Computed values

In4PSb3 (#160), -1.5% biaxial strain in the (0001) plane; PBEsol; density of states within about 0.2 eV of the Fermi level 0.049 states/eV per atom; energy relative to the unstrained cell 4.361 meV/atom; mean in-plane stress, positive in tension -1.476 GPa
Cs2NaInBr6 (#225); MACE-MPA-0 (machine-learned potential); volume 36.9 Å³ per atom